| Compound | System | Theory | Remark | Result |
|---|---|---|---|---|
| Si(100)-(2×1), with one Cl on each dimer atom | F atom (bonded to Si of the surface; F-surface Si 1.60 Å) of reacted F2 (split into 2 × F (on Si)), coverage 0.85 per nm² | r2SCAN ΔSCF on r2SCAN+rVV10 geometries | other products may be lower | F 1s core-level binding energy (CLBE, from the surface's pre-adsorption vacuum level, aligned to one measured peak) 691.08 eV |
| Mo(110)-(2×1) with 0.5 ML of O in threefold hollow sites | F atom (bonded to Si; F-Si 1.57 Å; one of 2 alike) of intact adsorbed SiF4, areal coverage of 0.89 per square nanometer | PBEsol ΔSCF on r2SCAN+rVV10 geometries | its lab check passed, but had no case like this; partly dissociated, with a bond stretched by over 18%; at best metastable, as a reacted form is lower | F 1s binding energy (referenced to the Fermi level, calibrated to one measured line) 686.11 eV |